compound	system	method	remark	result
Si$_4$O$_5$N$_2$/Si(001)	Si atom (bonded to 1 F at 1.62 Å, 1 O at 1.62 Å and 2 Si at 2.32 to 2.35 Å; bonded to the added F; 1.1 Å into the Si from the interface) at a regular Si-Si bond with added F (charge 0; spin moment 1 μB; 0.9 Å into the Si from the interface) in a stack	r²SCAN ΔSCF on HSE06 geometries	atoms' shifts narrowly missed their lab check; one small model of the interface; the mean of any spin-split line; a bond of the stack has broken; the frozen core made Si's shifts 12% too large in test molecules	Si 2p core-level shift relative to the mean binding energy inside defect-free Si 1.95 eV
monoclinic HfO2(001) on amorphous SiO2	Si atom (bonded to 4 O at 1.58 to 1.79 Å; 2.3 Å from the defect's centre; 6.2 Å into the amorphous SiO2 from the other interface) at an O vacancy (charge +2; 6.2 Å into the amorphous SiO2 from the interface) in a stack	PBEsol ΔSCF on HSE06 geometries	atoms' shifts narrowly missed their lab check; one small model of the interface; includes a wider rearrangement of the stack; not converged with the cell's size; the frozen core made Si's shifts 12% too large in test molecules	Si 2p CLS vs. the same atom with the defect absent 1.68 eV; contribution of initial-state effects to the silicon 2p XPS shift compared with the same atom without the defect 1.78 eV; final-state contribution to the Si 2p core-level shift relative to the same atom without the defect -0.10 eV
SiO$_2$/Si(001) stack compressed biaxially by 1.5%	Si atom (bonded to 4 Si at 2.35 to 2.56 Å; 3.5 Å from the defect's centre; 7.6 Å into the Si from the interface) at a Si vacancy (charge 0; 7.7 Å into the Si from the interface) in a stack	PBEsol ΔSCF on HSE06 geometries	atoms' shifts narrowly missed their lab check; one small model of the interface; the frozen core made Si's shifts 12% too large in test molecules	Si 2p core-level shift relative to the mean binding energy inside defect-free Si 0.14 eV; Si 2p initial-state shift with respect to the average binding energy in the interior of the silicon without the defect 0.32 eV; total minus initial-state Si 2p binding energy shift, both relative to the interior average of the defect-free Si -0.18 eV
HfO2/SiO2 on Si0.75Ge0.25(001) strained to Si	Si atom (bonded to 2 O at 1.59 to 1.62 Å, 1 Ge at 2.37 Å and 1 Si at 2.37 Å; bonded to the added O; 0.4 Å into the Si0.75Ge0.25 from the Si0.75Ge0.25/SiO2 interface at the channel's upper face) at a Si dangling bond (backed by one Ge, one O and one Si) with added O (charge -1; 0.3 Å into the amorphous SiO2 from the Si0.75Ge0.25/SiO2 interface at the channel's upper face) in a stack	r²SCAN ΔSCF on HSE06 geometries	atoms' shifts narrowly missed their lab check; one small model of the interface; the alloy is an ordered stand-in; the frozen core made Si's shifts 12% too large in test molecules	Si 2p CLS vs. the same atom with the defect absent 0.21 eV
simulation model 2 of a non-crystalline SiO$_2$ layer over non-crystalline InGaZnO$_4$	Si atom (bonded to 3 O at 1.59 Å and 1 H at 1.64 Å; bonded to the added H; 5.7 Å into the amorphous SiO2 from the interface) at an O vacancy with added H (charge +1; 5.7 Å into the amorphous SiO2 from the interface) in a stack	HSE06 ΔSCF	atoms' shifts narrowly missed their lab check; one small model of the interface; the frozen core made Si's shifts 12% too large in test molecules	ΔBE(Si 2p) vs. the interior mean of defect-free amorphous SiO$_2$ 1.83 eV
nitrided SiO2 on the polar faces of 4H-SiC	Si atom (bonded to 4 O at 1.61 to 1.75 Å; 2.5 Å from the defect's centre; 4.6 Å into the amorphous SiO2 from the interface at the Si face (0001) of 4H-SiC) at an O vacancy (charge +1; spin moment 1 μB; 5.4 Å into the amorphous SiO2 from the interface at the C face (000-1) of 4H-SiC) in a stack	PBEsol ΔSCF on HSE06 geometries	atoms' shifts narrowly missed their lab check; one small model of the interface; the mean of any spin-split line; the carrier is trapped on other atoms nearby; the frozen core made Si's shifts 12% too large in test molecules; includes this model's interface dipole; not converged with the cell's size	Si 2p core-level shift relative to the mean binding energy inside defect-free 4H-SiC 4.07 eV
Si$_3$N$_4$/Si(001)	Si atom (bonded to 4 Si at 2.35 to 2.42 Å; 2.3 Å from the defect's centre; 7.8 Å into the Si from the other interface) at a Si vacancy (charge -1; spin moment 1 μB; 9.3 Å into the Si from the interface) in a stack	HSE06 ΔSCF	atoms' shifts narrowly missed their lab check; one small model of the interface; the mean of any spin-split line; the frozen core made Si's shifts 12% too large in test molecules	Si 2p CLS vs. the same atom with the defect absent -0.40 eV
HfO$_2$/SiO$_2$ on Si$_{0.5}$Ge$_{0.5}$(001) pseudomorphically strained to Si	Si atom (bonded to 3 Ge at 2.36 to 2.38 Å and 1 Si at 2.38 Å; 5.5 Å from the defect's centre; 6.0 Å into the Si0.5Ge0.5 from the Si0.5Ge0.5/SiO2 interface at the channel's upper face) at interstitial H (charge +1; 8.1 Å into the Si0.5Ge0.5 from the Si0.5Ge0.5/SiO2 interface at the channel's lower face) in a stack	HSE06 ΔSCF	atoms' shifts narrowly missed their lab check; one small model of the interface; the alloy is an ordered stand-in; includes a wider rearrangement of the stack; atoms move off their sites; the frozen core made Si's shifts 12% too large in test molecules	Si 2p core-level shift relative to the mean binding energy inside defect-free Si$_{0.5}$Ge$_{0.5}$ 0.21 eV
Si$_{0.75}$Ge$_{0.25}$(110)/SiO$_2$ heterostructure with the Si$_{0.75}$Ge$_{0.25}$ epitaxially strained to Si	Si atom (bonded to 1 F at 1.59 Å, 2 O at 1.60 to 1.62 Å and 1 Si at 2.32 Å; bonded to the added F; 1.3 Å into the amorphous SiO2 from the interface) at a Si dangling bond (backed by two O and one Si) with added F (charge 0; 1.7 Å into the amorphous SiO2 from the interface) in a stack	PBEsol ΔSCF on HSE06 geometries	atoms' shifts narrowly missed their lab check; one small model of the interface; the frozen core made Si's shifts 12% too large in test molecules	Si 2p CLS vs. the same atom with the defect absent 0.77 eV; contribution of initial-state effects to the silicon 2p XPS shift compared with the same atom without the defect 0.58 eV; final-state contribution to the Si 2p core-level shift relative to the same atom without the defect 0.19 eV
SiO$_2$/Si$_3$N$_4$ stack	Si atom (bonded to 4 O at 1.58 to 1.80 Å; 2.7 Å from the defect's centre; 3.3 Å into the amorphous SiO2 from the interface) at an O vacancy (charge +2; 5.2 Å into the amorphous SiO2 from the interface) in a stack	r²SCAN ΔSCF on HSE06 geometries	atoms' shifts narrowly missed their lab check; one small model of the interface; the frozen core made Si's shifts 12% too large in test molecules; not converged with the cell's size	Si 2p CLS vs. the same atom with the defect absent 1.75 eV
coherent Si$_{0.75}$Ge$_{0.25}$/Si(001) heterostructure with Si$_{0.75}$Ge$_{0.25}$ strained to the substrate	Si atom (bonded to 3 Si at 2.35 Å and 1 Ge at 2.39 Å; 2.4 Å from the defect's centre; 7.6 Å into the Si0.75Ge0.25 from the other interface) at interstitial H (charge -1; 7.8 Å into the Si0.75Ge0.25 from the interface) in a stack	r²SCAN ΔSCF on HSE06 geometries	atoms' shifts narrowly missed their lab check; one small model of the interface; the frozen core made Si's shifts 12% too large in test molecules	Si 2p CLS vs. the same atom with the defect absent -0.33 eV
4H-carborundum	Mg substituting for Si neighboring a C interstitial, 4H polytype, charge -2, on the Si site with 4 C at 1.88 to 1.89 Å and the C site with 4 Si at 1.88 to 1.90 Å, atom: Si with 5 C at 1.85 to 1.94 Å, 1.9 Å from the defect	r²SCAN ΔSCF	such values missed their lab check; the frozen core may make Si's shifts 10 to 20% too large	Si 2p XPS chemical shift vs. the equivalent site in the defect-free crystal -1.10 eV; Si 2p core-level binding energy shift relative to the average over Si sites in the perfect crystal -1.08 eV; Si 2p initial-state CLS vs. the equivalent site in defect-free bulk -1.02 eV; screening contribution to the Si 2p binding-energy shift with respect to the corresponding site in the pristine crystal -0.08 eV
Si$_2$N$_2$O/Si(001)	Si atom (bonded to 3 O at 1.63 to 1.66 Å and 1 Si at 2.47 Å; 1.4 Å from the defect's centre; 1.3 Å into the amorphous Si2N2O from the interface) at an O vacancy (charge 0; 0.1 Å into the Si from the interface) in a stack	PBEsol ΔSCF on HSE06 geometries	atoms' shifts narrowly missed their lab check; one small model of the interface; the frozen core made Si's shifts 12% too large in test molecules	Si 2p CLS vs. the same atom with the defect absent -0.77 eV; contribution of initial-state effects to the silicon 2p XPS shift compared with the same atom without the defect -0.01 eV; final-state contribution to the Si 2p core-level shift relative to the same atom without the defect -0.76 eV
HfO$_2$/Si(001)	Si atom (bonded to 1 O at 1.60 Å, 1 F at 1.67 Å and 2 Si at 2.33 to 2.36 Å; bonded to the added F; 0.5 Å into the Si from the interface) at an O vacancy with added F (charge +1; 0.5 Å into the amorphous HfO2 from the interface) in a stack	PBEsol ΔSCF on HSE06 geometries	atoms' shifts narrowly missed their lab check; one small model of the interface; the frozen core made Si's shifts 12% too large in test molecules	Si 2p CLS vs. the same atom with the defect absent 0.22 eV; contribution of initial-state effects to the silicon 2p XPS shift compared with the same atom without the defect 0.15 eV; final-state contribution to the Si 2p core-level shift relative to the same atom without the defect 0.07 eV
SiO$_2$ film on the GaN(1$\bar{1}$00) substrate	Si atom (bonded to 4 O at 1.60 to 1.75 Å; 2.7 Å from the defect's centre; 2.7 Å into the amorphous SiO2 from the interface) at an O vacancy (charge +2; 4.3 Å into the amorphous SiO2 from the interface) in a stack	PBEsol ΔSCF on HSE06 geometries	atoms' shifts narrowly missed their lab check; one small model of the interface; the frozen core made Si's shifts 12% too large in test molecules	ΔBE(Si 2p) vs. the interior mean of defect-free amorphous SiO$_2$ 1.44 eV; Si 2p binding energy shift due to initial-state effects, relative to the line averaged over the interior of the amorphous SiO$_2$ before the defect is introduced 1.77 eV; final-state shift ΔE$_{FS}$(Si 2p) vs. the mean line inside a-SiO$_2$ without the defect -0.33 eV
corundum (aluminum(III) oxide)	C substituting for Al neighboring Si substituting for Al, charge 0, atom: Si with 6 O at 1.76 to 1.87 Å, part of the defect	HSE06 ΔSCF on r²SCAN geometries	such values missed their lab check; the frozen core may make Si's shifts 10 to 20% too large	Si 2p core-level binding energy shift relative to substitutional Si on the Al site in charge state +1 -0.94 eV
Hf0.5Zr0.5O2/SiO2 on Si(001)	Si atom (bonded to 1 H at 1.60 Å and 3 Si at 2.33 to 2.35 Å; bonded to the added H; 7.0 Å into the Si from the Si/SiO2 interface at the channel's lower face) at interstitial H (charge +1; 7.8 Å into the Si from the Si/SiO2 interface at the channel's lower face) in a stack	HSE06 ΔSCF	atoms' shifts narrowly missed their lab check; one small model of the interface; the frozen core made Si's shifts 12% too large in test molecules	Si 2p core-level shift relative to the mean binding energy inside defect-free Si 1.08 eV
film of HfO$_2$ on SiO$_2$-covered Si(001)	Si atom (bonded to 4 O at 1.58 to 1.85 Å; 3.1 Å from the defect's centre; 2.2 Å into the amorphous SiO2 from the Si/SiO2 interface at the channel's lower face) at an O vacancy (charge +2; 2.6 Å into the amorphous SiO2 from the SiO2/HfO2 interface nearest the channel's lower face) in a stack	HSE06 ΔSCF	atoms' shifts narrowly missed their lab check; one small model of the interface; includes a wider rearrangement of the stack; atoms move off their sites; the frozen core made Si's shifts 12% too large in test molecules; not converged with the cell's size	Si 2p CLS vs. the same atom with the defect absent 1.81 eV